DFT results

bond scission of adsorbed CH2CHCC that gives CHCHCC* and H* on molybdenum (321) by harmonic transition-state theory on rev-vdW-DF2 (remark: this method missed its lab check on barriers) => log10(k_f/s⁻¹) at 200 °C 8.6, log10(k_f/s⁻¹) at 300 °C 9.4, log10(k_f/s⁻¹) at 400 °C 10.0, log10 of the reverse rate constant in s⁻¹ at 300 °C, per site at unit coverages 4.8
reaction RhCp(CO)2* + O* → Rh(cyclo[CCHCHCHCH])(CO)2* + OH* on Rh(211) by harmonic transition-state theory on RPBE//rev-vdW-DF2 (remark: a bond is so stretched that an adsorbate may be little more than its pieces; the barrier may be far too high, as the path may not begin at the reactant's lowest pose) => log₁₀(k_1/s⁻¹), forward step, per site with θ = 1 for each adsorbed reactant, T = 200 °C -6.8, log₁₀(k_1/s⁻¹), forward step, per site with θ = 1 for each adsorbed reactant, T = 300 °C -3.3, log₁₀(k_1/s⁻¹), forward step, per site with θ = 1 for each adsorbed reactant, T = 400 °C -0.8